Computed values

Task: estimate the HSE06 on r²SCAN geometries result for an In atom (neighbours O at 2.04, 2.09, 2.10, 2.18 and 2.33 Å; nearest metal Ga at 2.98 Å; 4.19 Å from the defect) at an O vacancy (charge +1; the missing O was bonded to 2 In and 1 Ga; nearest metals Ga at 2.0 Å, In at 2.3 Å, In at 2.6 Å, Zn at 2.8 Å and In at 3.1 Å) in a-InGaZnO4 model prepared by cooling at 270 K/ps (remark: a learned potential made the glass; this form is never the stable one in HSE06).
Answer: net s spin on the atom (in its PAW sphere) 0.006 electrons, net p spin on the atom (in its PAW sphere) 0.002 electrons and net d spin on the atom (in its PAW sphere) 0.000 electrons